Simulation summary

cubic LaPt2 (111)/rhombohedral Ge4As2Te7 (0001) interface; r²SCAN+rVV10; shortest nearest-neighbour distance across the interface: 2.49 Å
MoSeTe/GaS vdW heterojunction; r²SCAN+rVV10 with HSE06 band edges (remark: this method failed a lab check: barrier for holes); Ev(GaS) - Ev(MoSeTe): -1.82 eV
Bi2 Ge1 O5 [Cmc21]; r²SCAN; modulus of rigidity: 45 GPa; Young's modulus of elasticity: 110 GPa
bcc Li (110)/bcc Mo (110) interface, coincidence cell 2; r²SCAN+rVV10; separation work: 2.16 J/m2; shortest nearest-neighbour distance across the interface: 2.69 Å; Φ(Li) − Φ(Mo): -1.42 eV
Ge (111) covered by Yb3Ge5; r²SCAN with HSE06 band edges; Schottky barrier Φn: 0.283 eV; Schottky barrier Φp: 0.369 eV
In0.3125Al0.125Ga0.5625As/InAlAs (In content 75%) heterojunction, (001) orientation, at the in-plane lattice constant of In0.25Al0.75As; HSE06 + spin-orbit coupling; Ec(In0.75Al0.25As) - Ec(In0.3125Al0.125Ga0.5625As): -0.0622 eV; Ev(In0.3125Al0.125Ga0.5625As) - Ev(In0.75Al0.25As): -0.0623 eV; computed band gap Eg of In0.3125Al0.125Ga0.5625As: 1.02 eV; computed band gap Eg of In0.75Al0.25As: 0.899 eV
P63/mmc Tb(0001) on C2/m Sc2Si2O7(010), fit 2; r²SCAN+rVV10 with HSE06 band edges (remark: this method failed a lab check: a barrier's change between two metals on one substrate; 4f levels left out); Schottky barrier Φn: 1.18 eV; Schottky barrier Φp: 5.21 eV
orthorhombic SrCaGe (100)/rhombohedral Al2O3 (01-12) interface, coincidence cell 2; r²SCAN+rVV10; separation work: 1.05 J/m2; shortest nearest-neighbour distance across the interface: 2.34 Å; interface dipole barrier: -0.967 eV
Si1 Te1 Th1 [I4/mmm]; r²SCAN+rVV10; B0: 81 GPa
hexagonal Tm (0001)/cubic TiC (100) interface, coincidence cell 2; r²SCAN+rVV10; separation work: 3.02 J/m2; shortest nearest-neighbour distance across the interface: 2.37 Å; Φ(Tm) − Φ(TiC): -1.27 eV
cubic TiCoSb (110) deposited on cubic BaSnO3 (110), coincidence cell 3; r²SCAN+rVV10 with HSE06 band edges; Ev(TiCoSb) - Ev(BaSnO3): 2.81 eV; Ec(TiCoSb) - Ec(BaSnO3): 1.62 eV
fcc Ag (110)/tetragonal CdAs2 (110) interface; r²SCAN+rVV10; shortest nearest-neighbour distance across the interface: 2.64 Å; interface dipole barrier: 0.435 eV